Task: estimate the r2SCAN+rVV10 result for the reaction O-AlMe2* + H2O → O-AlMe(OH)* + CH4 (co-reactant's ligand exchange; following O-H* + AlMe3 → O-AlMe2* + CH4; the grafted Al is bonded to one O and one OH of the surface) on α-cristobalite SiO2(101) with 4.9 single silanols per nm² (1.63 nm² cell) (remark: this method missed its lab check on barriers).
Answer: forward reaction barrier from the adsorbed state 0.72 eV, TS energy vs. separated reactants -0.22 eV and reverse barrier from the adsorbed products 0.99 eV

Q: What does rev-vdW-DF2//r2SCAN+rVV10 give for the etch step *AsH2 + *AsH → *As + AsH3(g) (AsH3 forming from AsH2 and a neighbouring AsH; once the site has reacted with 3 HF) on bare In0.5Ga0.5As(110) (1.46 nm² cell) (remark: not checked against measurements; a higher saddle may lie on the way; the alloy is an ordered stand-in; the initial surface may have a lower form; the saddle covers only a later part of the step)?
A: The activation energy barrier is 0.78 eV.

Q: What does RPBE//r2SCAN+rVV10 give for the etch step (*Si)2(*SiH)SiF + HF(g) + H2O(g) → (*Si)2SiF2 + *SiH2 + H2O(g) (HF breaking the Si-Si dimer bond, with H2O as the proton's relay; doped with As; As in place of a subsurface Si, two bonds from the site) on (2×1)-reconstructed Si(100) surface with each dimer atom capped by a single H (1.18 nm² cell) (remark: r2SCAN+rVV10 missed its lab check on barriers; a higher saddle may lie on the way; a state is metallic, and so sensitive to the k-mesh; for very heavy doping, and the dopant's effect is uncertain by about 0.1 eV; the saddle covers only part of the step)?
A: The ΔE‡ relative to the adsorbed reactants is 1.48 eV, the E_TS (relative to separated reactants) is 1.16 eV and the reverse barrier from the adsorbed products is 1.97 eV.

Task: estimate the HSE06-D3(BJ)//r2SCAN+rVV10 result for the reaction SiH2(g) → SiH2* (addition to dangling bonds; the Si atom bridges the two sites) at two neighbouring atoms of a step's edge (bare Si and bare Si) on stepped 4H-SiC(000-1) surface with bilayer steps, H-terminated except at the reaction site (2.62 nm² cell) (remark: r2SCAN+rVV10 missed its lab check on barriers; a spin crossing wasn't calculated; the saddle may be that of another motion).
Answer: forward reaction barrier from the adsorbed state 0.02 eV and reverse activation barrier E_a(rev) 1.63 eV

Task: estimate the HSE06-D3(BJ)//r2SCAN+rVV10 result for the reaction O-H* + Hf(OtBu)4 → O-Hf(OtBu)3* + tBuOH (Hf(OtBu)4 = tetrakis(tert-butoxo)hafnium) at a full inhibitor layer of butylphosphonic acid (bound by BuPO3H2 + OH* → PC4H10O3* + H2O; 3.3 per nm²), less one molecule per cell, on amorphous HfO2 with 6.7 OH per nm² (1.19 nm² cell) (remark: not checked against measurements; a surface atom is drawn up, over an unknown barrier; an unconfirmed saddle; crowded by its periodic images; one patch of a glass that a learned potential made).
Answer: transition-state energy relative to the adsorbed state 0.98 eV

Task: estimate the rev-vdW-DF2//r2SCAN+rVV10 result for the etch step (*Ge)2(*GeH)SiH + Cl2(g) → (*Ge)2SiHCl + *GeHCl (Cl2 breaking the Si-Ge dimer bond) on Si0.5Ge0.5(100)(2×1) with one H per dimer atom (at a site where one Si atom starts bonded to H at 1.49, Ge at 2.38, Ge at 2.39, Ge at 2.44 Å, 1.22 nm² cell) (remark: r2SCAN+rVV10 missed its lab check on barriers; a lower path may exist; one random arrangement of the alloy).
Answer: intrinsic barrier from the adsorbed state 0.18 eV, E_TS relative to the separated reactants -0.06 eV, barrier height for the reverse reaction 2.89 eV and overall barrier (largest rise from any state to a later one) 0.18 eV

Q: What does RPBE//r2SCAN+rVV10 give for the reaction Mg (adatom) + Al (top layer) → Mg (top layer) + Al (adatom) (an adatom's exchange into the top layer) on clean AlN (10-10) (1.23 nm² cell) (remark: not checked against measurements)?
A: The energy barrier measured from an intermediate is 1.55 eV and the reverse activation barrier E_a(rev) is 1.14 eV.

Q: What does optB88-vdW//r2SCAN+rVV10 give for the reaction toluidine → C7H8N* + H* (by C-H scission, with the H going to the surface's N; toluidine = p-toluidine) on clean TiN(100) (1.16 nm² cell) (remark: r2SCAN+rVV10 missed its lab check on barriers)?
A: The transition-state energy relative to the adsorbed state is 1.39 eV and the apparent activation energy relative to the separated reactants is -0.09 eV.

Task: estimate the rev-vdW-DF2//r2SCAN+rVV10 result for the reaction GaH(g) + NH2* → NH(GaH2)* (insertion in a surface bond) at a surface In atom on otherwise H-covered InN(0001) (H on three top atoms in four, a neighbouring In bears H, 1.30 nm² cell) (remark: not checked against measurements; a lower path may exist; the surface rearranged as it relaxed).
Answer: forward reaction barrier from the adsorbed state 2.53 eV, TS energy vs. separated reactants -0.02 eV and reverse activation barrier E_a(rev) 1.35 eV

Task: estimate the rev-vdW-DF2//r2SCAN+rVV10 result for the reaction MoO2Cl* + H2 → MoHO2* + HCl on hydroxylated monoclinic ZrO2(-111), with 4.5 bridging OH per nm², carrying the product of O-H* + MoO2Cl2 → O-MoO2Cl* + HCl (1.33 nm² cell) (remark: not checked against measurements; the precursor's own reaction is doubtful).
Answer: transition-state energy relative to the adsorbed state 1.73 eV, apparent activation energy relative to the separated reactants 1.58 eV, ΔE_rxn (separated reactants → adsorbed products) 1.41 eV, reaction energy from the separated reactants to the separated products 1.60 eV and energy cost of desorbing the volatile by-product 0.19 eV

Q: What does HSE06-D3(BJ)//r2SCAN+rVV10 give for the reaction N-H* + MoF6 → N-MoF5* + HF on amorphous Si3N4 bearing 4.3 fluorine atoms and 4.3 NH groups per square nanometer (1.16 nm² cell) (remark: r2SCAN+rVV10 missed its lab check on barriers; its edge-sharing tetrahedra may be unusually reactive; one patch of a glass that a learned potential made; the slab has a lower form)?
A: The transition-state energy relative to the adsorbed state is 0.86 eV and the apparent activation energy relative to the separated reactants is 0.46 eV.

Task: estimate the RPBE//r2SCAN+rVV10 result for the reaction S-H* + MoO2Cl2 → S-MoO2Cl* + HCl (first ligand exchange) on Ge(100)-(2×1) with 0.5 ML SH and 0.5 ML H, one of each per dimer, every SH on the same side of the dimer row (1.28 nm² cell) (remark: r2SCAN+rVV10 missed its lab check on barriers).
Answer: forward reaction barrier from the adsorbed state 0.62 eV, TS energy vs. separated reactants 1.14 eV, reverse barrier from the adsorbed products 0.24 eV and effective energy barrier including the desorption step (largest climb from any state to any later state) 1.14 eV

Task: estimate the r2SCAN+rVV10 result for the etch step HBr(g) → Br (on 1 Pt) + H (on 1 O) (HBr splitting its H-Br bond, starting over Pt and O) on Pt(111), with a quarter layer of O in fcc hollows (2×2) (1.07 nm² cell) (remark: not checked against measurements; no saddle was found).
Answer: transition-state energy relative to the initial state of the path 0.00 eV

Q: What does optB88-vdW//r2SCAN+rVV10 give for the reaction O-H* + SiMe2(NMe2)2 → O-SiMe2(NMe2)* + HNMe2 (SiMe2(NMe2)2 = bis(dimethylamino)dimethylsilane) on amorphous Al2O3 with 7.2 OH per nm² (1.11 nm² cell) (remark: r2SCAN+rVV10 missed its lab check on barriers; a higher saddle may lie on the way; one patch of a glass that a learned potential made; the slab has a lower form)?
A: The transition-state energy relative to the adsorbed state is 0.89 eV and the apparent activation energy relative to the separated reactants is -0.68 eV.

Task: estimate the rev-vdW-DF2//r2SCAN+rVV10 result for the reaction SiHCl3(g) → SiHCl2* + Cl* (dissociative adsorption) at the two atoms of one dimer (bare Si and bare Si) on H-terminated Si0.25Ge0.75(001)-(2×1) apart from the reaction site (2.51 nm² cell) (remark: r2SCAN+rVV10 missed its lab check on barriers; one random arrangement of the alloy).
Answer: forward reaction barrier from the adsorbed state 0.24 eV, TS energy vs. separated reactants -0.13 eV, reverse activation barrier E_a(rev) 2.03 eV and overall energy barrier (largest rise from any state to a later one) 0.24 eV

Task: estimate the ωB97M-V//r2SCAN+rVV10 with a CCSD(T) cluster correction result for the reaction GeH4(g) + Cl* → H* + GeH3Cl(g) (exchange with a surface group; the two bonds swap partners) at a surface Sn atom next to Ge on chlorine-passivated germanium (001) surface with 2×1 periodicity (2.56 nm² cell) (remark: not checked against measurements).
Answer: forward reaction barrier from the adsorbed state 1.49 eV, TS energy vs. separated reactants 1.27 eV, reverse barrier from the adsorbed products 1.45 eV and effective energy barrier including the desorption step (largest climb from any state to any later state) 1.49 eV